Simulation summary

According to DFT (r2SCAN), Zn at the Σ7 (0001) twist grain boundary in hcp Ru (substituting for Ru 3.2 Å from the boundary plane, one solute atom per 1.33 nm²) (remark: this method missed its lab check) has a segregation energy from a substitutional site in bulk Ru (negative if bound) of 0.07 eV.